{"formula": "O vacancy near the interface of SiO₂ on Si-strained Si₀.₅Ge₀.₅(001)", "case": "0.7 Å into the amorphous SiO2 from interface 2, at a site bonded to 2 Si", "xc": "HISS", "remark": "one site in one model; shallow levels aren't counted", "stable charge from the valence band maximum to the conduction band minimum of Si₀.₅Ge₀.₅ [e]": 0.00}
{"formula": "Si dangling bond (backed by one Ge, one O and one Si) with added OH near the interface of HfO2/SiO2 on Si0.5Ge0.5(001) strained to Si", "case": "0.6 Å into the Si0.5Ge0.5 from interface 1, the upper (001) face of Si0.5Ge0.5 against SiO2", "xc": "r2SCAN meta-GGA", "remark": "one site in one model; shallow levels aren't counted; a lower structure may be missing", "stable charge from the valence band maximum to the conduction band minimum of Si₀.₅Ge₀.₅ [e]": 0.00}